compound & symmetry & system & theory & remark & result \\
\hline
ordered CrS$_{1.5}$Se$_{0.5}$ & P3m1 & under 6 GPa & r²SCAN+D3(BJ) & - & cell length a 3.033 Å; lattice constant c 11.50 Å; crystallographic density D$_x$ 5.059 g/cm3; mean distance to the closest neighbouring atom 2.279 Å; minimum distance from Cr to its nearest neighbors 2.252 Å; longest center-to-vertex distance in the Cr coordination polyhedron 2.374 Å \\
ordered Cd$_{0.25}$Hg$_{0.75}$O & Pm-3m & - & r2SCAN & doubtful: the cell and its end members may not have kept one structure & formation energy referenced to the Fm-3m phases of CdO and HgO 6.955 meV atom⁻¹ \\